derived from HSE06, and from a hydrogen-like model (on r2SCAN+rVV10's band mass), and from the study of a defect (r2SCAN+rVV10, against HSE06's band edges) run on Ca3SiO [Pnma], La on Ca's site finished: formation energy of the ionised lanthanum dopant for a Fermi level at the conduction band edge = 0.77 eV